Calculated properties

At the DFT (r2SCAN) level, F₄LaO₄Y₃ (I4mm) shows a hole mass (harmonic mean over directions) of 2.394 m_e and a highest zone-centre vibration of the computed cell of 600.7 cm⁻¹. According to DFT (r2SCAN), AsKNa₂ (Fm3̄m) has a hole mass (harmonic mean over directions) of 0.332 m_e. At the DFT (r2SCAN) level, F₆SrZn₂ (P3̄1m) (remark: doubtful) shows a hole mass (harmonic mean over directions) of 5.069 m_e. At the vdW-DF3-opt1 level, Ba₂Se₃Sr₄Te₃ (C2/m) shows a hole mass (harmonic mean over directions) of 0.404 m_e. According to TASK, Au₂BaS₃SeSi (P1) has a hole mass (harmonic mean over directions) of 0.569 m_e. According to r²SCAN-L, O₃SiSn (R3̄) has a hole mass (harmonic mean over directions) of 0.528 m_e. According to PBEsol+U, CdZn4Se2Te3 (R3m) has a hole mass (harmonic mean over directions) of 0.208 m_e. At the DFT (PBEsol) level, Ba₂O₉SrY₄ (R3) (remark: doubtful) shows a hole mass (harmonic mean over directions) of 2.450 m_e. According to hybrid DFT (HSE06), NaGaIn2Cl6 (R-3) (remark: doubtful) has a hole mass (harmonic mean over directions) of 1.301 m_e. At the DFT (PBEsol) level, InO₄P (I4₁/amd) shows a hole mass (harmonic mean over directions) of 3.808 m_e, a shear modulus (Hill average) of 62.10 GPa, a Young's modulus (Hill average) of 163.8 GPa, an elastic constant C11 of 238.1 GPa and an elastic constant C12 of 39.92 GPa. According to DFT (r2SCAN), CdLiRbS₂ (I4̄m2) has a hole mass (harmonic mean over directions) of 0.892 m_e. According to DFT (r2SCAN), AgF₂Rb (R3̄m) (remark: doubtful) has a hole mass (harmonic mean over directions) of 4.344 m_e. According to mBEEF, BaHLiSe (P4/nmm) (remark: doubtful) has a hole mass (harmonic mean over directions) of 1.104 m_e. According to DFT (r2SCAN), La2Hf2O7 (C2/m) (remark: doubtful) has a hole mass (harmonic mean over directions) of 1.769 m_e. According to rVV10, Cl₆MgV₂ (C2/m) (remark: not the ground state; doubtful) has a hole mass (harmonic mean over directions) of 5.826 m_e. At the DFT (r2SCAN) level, BeCd₃Se₂Te₂ (Cmm2) (remark: doubtful) shows a hole mass (harmonic mean over directions) of 0.576 m_e.